Calculated properties

Compound; Space group; Case; Functional; Frequency below which phonons contribute 50% of κL [cm^-1]; Frequency below which phonons contribute 90% of κL [cm^-1]
SrNiPuO6; C2/c; at 600 K; r2SCAN+U; 55; 159
SrSnTe2; R-3m; at 300 K; r2SCAN+rVV10; 44; 87
monoclinic Zn3In2F8; C2/m; at a temperature of 300 K; r2SCAN+rVV10; 28; 147
monoclinic Sr6CoRu2O12; C2/m; at a temperature of 600 K; r2SCAN+U; 54; 397
rhombohedral La3YS6; R-3; at a temperature of 300 K; r2SCAN+rVV10; 36; 93
BaBiBO4; P21/m; at 300 K; r2SCAN; 40; 206
orthorhombic MgTaNbO6; P2_12_12; at a temperature of 600 K; r2SCAN; 59; 222
tetragonal Ca4Sb2Te; I-42d; at a temperature of 600 K; r2SCAN+rVV10; 42; 99